Simulation summary

Task: estimate the r2SCAN+rVV10 result for the reaction O-H* + MoCl5 → O-MoCl4* + HCl at a full inhibitor layer of 1,3-dimethylimidazol-2-ylidene (bound by IMe + H* → C5H9N2*; 0.7 per nm²) on amorphous SiO₂ with 4.1 OH/nm² (in-plane cell area 1.45 nm²) (remark: not checked against measurements; one patch of a glass that a learned potential made; the slab has a lower form).
Answer: TS energy relative to separated reactants -0.20 eV, activation barrier from the adsorbed state 2.00 eV, TS energy on the inhibited surface relative to that on the uninhibited surface, each at its best site 0.21 eV, reaction energy to the adsorbed products, relative to the separated reactants -0.38 eV and reaction energy between isolated reactants and isolated products -0.44 eV

Task: estimate the r2SCAN+rVV10 result for the reaction Hf(NMe2)4 → Hf(NMe2)3* + NMe2* (Hf(NMe2)4 = tetrakis(dimethylamido)hafnium) at a full inhibitor layer of trimethoxy(propyl)silane (bound by Si(nPr)(OMe)3 → SiC5H13O2* + CH3O*; 1.3 per nm²) on bare C54 TiSi₂(001) surface (in-plane cell area 1.57 nm²) (remark: not checked against measurements; from a constrained structure, not a true saddle; the slab has a lower form).
Answer: TS energy relative to separated reactants 1.17 eV, activation barrier from the adsorbed state 1.96 eV and TS energy on the inhibited surface relative to that on the uninhibited surface, each at its best site 3.99 eV

Q: What does r2SCAN+rVV10 give for the reaction Ru(EtCp)2 → C14H17Ru* + H* (by C-H scission, and then H2O leaves to the gas; Ru(EtCp)2 = bis(ethylcyclopentadienyl)ruthenium) at a full inhibitor layer of ethanol (bound by EtOH + OH* → C2H5O* + H2O; 5.6 per nm²), less one molecule per cell, on Cu₂O(100) with 5.6 bridging OH/nm² (model of native copper oxide) (in-plane cell area 1.43 nm²) (remark: not checked against measurements; from a constrained structure, not a true saddle; the highest top is that of the by-product's leaving)?
A: The TS energy relative to separated reactants is 1.14 eV, the activation barrier from the adsorbed state is 1.90 eV and the energy of an earlier top, at which the bonds change (relative to the separated reactants) is 0.88 eV.

Q: What does PBE0-D3(BJ) on r2SCAN+rVV10 geometries give for the reaction Ta-O + H2 → Ta-H + H-O of one molecule with one Ta-O bond in Ta₂O₅ in the amorphous state (mean of representative bonds, n = 3) (remark: barely checked against measurements; a learned potential made the glass; probably about 0.2 eV too low, to judge by coupled cluster on molecules; the search is unsure in glasses with a metal; reducing the cations instead may be far more favourable; at some sites the attacked bond doesn't fully break; the search may have missed a lower form; at some sites a higher saddle may lie on the way)?
A: The transition state energy ETS (referenced to the free gas and pristine glass) is 1.80 eV.

Q: What does rev-vdW-DF2//r2SCAN+rVV10 give for the reaction Zr(NMe2)4 → C8H23N4Zr* + H* (by C-H scission; Zr(NMe2)4 = tetrakis(dimethylamido)zirconium) at a full inhibitor layer of bis(dimethylamino)dimethylsilane (bound by SiMe2(NMe2)2 → SiC4H12N* + C2H6N*; 1.3 per nm²), less one molecule per cell, on clean W(110) (in-plane cell area 1.48 nm²) (remark: not checked against measurements; its electronic state is in doubt)?
A: The TS energy relative to separated reactants is -1.72 eV, the activation barrier from the adsorbed state is 0.34 eV, the TS energy on the inhibited surface relative to that on the uninhibited surface, each at its best site is 1.49 eV and the reaction energy to the adsorbed products, relative to the separated reactants is -2.68 eV.

Task: estimate the rev-vdW-DF2//r2SCAN+rVV10 result for the reaction [C6H13S]* + Ru(tmm)(CO)3 → [C6H13S]Ru(tmm)(CO)2* + CO (Ru(tmm)(CO)3 = tricarbonyl(trimethylenemethane)ruthenium) at a full inhibitor layer of hexanethiol (bound by HexSH → C6H13S* + ½ H2; 5.7 per nm²), less one molecule per cell, on clean Ru(0001) (in-plane cell area 1.57 nm²) (remark: not checked against measurements; from a constrained structure, not a true saddle).
Answer: TS energy relative to separated reactants 2.22 eV and activation barrier from the adsorbed state 2.72 eV

Task: estimate the HSE06-D3(BJ)//r2SCAN+rVV10 result for the reaction [C4H11O3P]* + Ru(tmm)(CO)3 → [C4H11O3P]Ru(tmm)(CO)2* + CO (Ru(tmm)(CO)3 = tricarbonyl(trimethylenemethane)ruthenium) at a full inhibitor layer of butylphosphonic acid (bound by BuPO3H2 + OH* → PC4H10O3* + H2O; 4.5 per nm²) on hydroxylated m-ZrO₂(1̄11) surface (4.5 bridging OH/nm²) (in-plane cell area 1.33 nm²) (remark: not checked against measurements; an unconfirmed saddle; the reference layer relaxed to a lower form).
Answer: TS energy relative to separated reactants 1.56 eV and activation barrier from the adsorbed state 2.15 eV

Task: estimate the rev-vdW-DF2//r2SCAN+rVV10 result for the reaction N-H* + MoCl5 → N-MoCl4* + HCl at a full inhibitor layer of butylamine (bound by BuNH2 → C4H11N*; 1.7 per nm²), less one molecule per cell, on amorphous Si3N4 with 4.3 NH2 and 4.3 NH per nm² (1.16 nm² cell) (remark: not checked against measurements; an unconfirmed saddle; its edge-sharing tetrahedra may be unusually reactive; one patch of a glass that a learned potential made; the slab has a lower form).
Answer: TS energy relative to separated reactants -1.40 eV, activation barrier from the adsorbed state 0.35 eV and TS energy on the inhibited surface relative to that on the uninhibited surface, each at its best site -0.56 eV